Simulation summary

Nb3Mo3Ge2 [R32] by r²SCAN -> B_0 219 GPa